vanadium nitride (P-6m2), Au solute, Δμ_i ≤ 0 and vacancy E_f ≥ 0 as the only bounds on the rich limits, no limits from other compounds by PBEsol on r2SCAN geometries (remark: the same calculation in r2SCAN missed its lab check; this route is in doubt) → equilibrium activation energy of diffusion by V vacancies, from its most stable site (V-rich) 7.27 eV, equilibrium activation energy of diffusion by N vacancies, from its most stable site (V-rich) 5.34 eV, equilibrium activation energy of diffusion by V vacancies, from its most stable site (N-rich) 4.52 eV, equilibrium activation energy of diffusion by N vacancies, from its most stable site (N-rich) 13.61 eV
divanadium nitride (P-31m), Hf solute, Δμ_i ≤ 0 and vacancy E_f ≥ 0 as the only bounds on the rich limits, no limits from other compounds by PBEsol on r2SCAN geometries (remark: the same calculation in r2SCAN missed its lab check) → equilibrium activation energy of diffusion by V vacancies, from its most stable site (V-rich) 5.45 eV, equilibrium activation energy of diffusion by V vacancies, from its most stable site (N-rich) 3.77 eV